1. In$_{4}$GaAlN$_{6}$ (space group P3m1, no. 156): PET-OMat-S (machine-learned potential) C$_{44}$ 57.17 GPa
2. MoSe$_{2}$, 2D form, under an in-plane biaxial strain of +1%: DFT (LDA) ionization energy 5.62 eV
3. Cs3Rb (space group Fm-3m), -1% biaxial strain in the (111) plane: CHGNet 0.3.0 (machine-learned potential) volume 104.1 A^3/atom
4. HfTiV$_{2}$O$_{8}$ (space group Cmm2, no. 35), uniaxial strain ε = -2.4% along [100]: DFT-PBE near-Fermi-level density of states (DOS, window half-width ≈ 0.4 eV) 0.339 states/eV per atom, maximum spin magnetic moment on a single atom 1.275 Bohr magnetons, strain energy per atom 6.307 meV per atom, stress along the uniaxial loading direction (positive for tension) -7.334 GPa
5. HfZr2SnS8 (space group C2/m), +1.5% biaxial strain in the (001) plane: DFT-PBE strain energy per atom 2.561 meV per atom, average in-plane stress (σ$_{xx}$ + σ$_{yy}$)/2 (tensile > 0) 1.292 GPa
6. GaAlO$_{3}$ (space group Cm, no. 8), +3.6% [001]/[010] shear strain: DFT (LDA) hole effective mass (harmonic mean over directions) 3.221 m_e
7. LuAgNF (space group R3m, no. 160): PBE+D3(BJ) conduction-band effective mass 0.44 m_e
8. NiFe2IrO6 (space group P-1): PBE+U unit-cell edge length a 5.192 Å, length of lattice vector b 5.216 Å, c lattice constant 7.710 Å
9. RbNaO$_{8}$Br$_{2}$ (space group R3m, no. 160), in the RbNaO$_{8}$Cl$_{2}$ lattice: PBE0@PBE calculated minimum direct band gap 5.131 eV
10. BaCaNI (space group Pmm2): PET-OMat-S (machine-learned potential) (remark: without LO-TO splitting) highest phonon wavenumber at q = 0 (without LO–TO splitting) 399 1/cm
11. Be10ZnCdO12 (space group P1), +1% biaxial strain in the (010) plane: MACE-MPA-0 (machine-learned potential) strain energy per atom 1.599 meV per atom, average in-plane stress (σ$_{xx}$ + σ$_{yy}$)/2 (tensile > 0) 3.095 GPa
12. TaNbCo$_{3}$Ga (space group P-6m2, no. 187), uniaxial strain ε = -1.6% along [0001]: DFT-r2SCAN near-Fermi-level density of states (DOS, window half-width ≈ 0.4 eV) 1.159 states/eV per atom
13. VRu2IrO8 (space group Cmm2): PET-OMat-S (machine-learned potential) lowest optical phonon frequency at Γ (imaginary shown as negative) 180.5 1/cm
14. CaTiO$_{3}$ (space group P4mm, no. 99): GW (G₀W₀@LDA) calculated minimum direct band gap 4.932 eV [measured: CaTiO3 (orthorhombic perovskite, Pnma): smallest direct gap 3.5 eV (Gamma-Gamma, approximate)]
15. BSb, 2D form, under an in-plane biaxial strain of +2%: DFT-r2SCAN CBM depth below vacuum 4.25 eV
16. LaAsTe (space group Pnma), +2.4% biaxial strain in the (001) plane: DFT-r2SCAN first-shell La bond distance (max.) 3.349 Å, strain perpendicular to the (001) plane -1.653 %
17. Ti$_{3}$GeO$_{8}$ (space group P2, no. 3): PBEsol+U calculated minimum direct band gap 2.728 eV
18. RuNb$_{2}$N$_{3}$ (space group P-3m1, no. 164): DFT-PBEsol near-Fermi-level density of states (DOS, window half-width ≈ 0.2 eV) 0.359 states/eV per atom
19. Sn$_{2}$SeTe, 2D form, under an in-plane biaxial strain of +3%: HSE06@PBE calculated minimum direct band gap 1.281 eV
20. SnGeSi$_{2}$O$_{8}$ (space group Pm, no. 6): GW (G₀W₀@PBE) calculated E$_{g}$ 4.53 eV
21. V$_{3}$P$_{2}$Se$_{3}$ (space group P-62m, no. 189): DFT-PBEsol net magnetization 0.27 Bohr magnetons per atom
22. Cd3Hg2S2Te3 (space group Cm): DFT (LDA) formation energy -0.34 eV/atom
23. MgSc$_{2}$Ga$_{2}$ (space group P4/mbm, no. 127), (001) plane strained biaxially by +1%: DFT (LDA) near-Fermi-level density of states (DOS, window half-width ≈ 0.2 eV) 0.732 states/eV per atom
24. TiMo$_{2}$Al (space group Fm-3m, no. 225), in the TiRu$_{2}$Al lattice: DFT-r2SCAN near-Fermi-level density of states (DOS, window half-width ≈ 0.2 eV) 1.161 states/eV per atom, mean magnitude of the group velocity on the Fermi surface 3.777 10⁵ m/s